Formula  Symmetry  Theory  Magnetic moment per atom [μB per atom]
NiSnO3  R-3  r2SCAN+U  0.00
Sb(BF₄)F₄  P2₁/c  r2SCAN+rVV10  0.00
Ca2CoIrO6  P21/c  DFT-r2SCAN  0.00
Mg₂InCr₃S₈  R3̄m  DFT-r2SCAN  0.00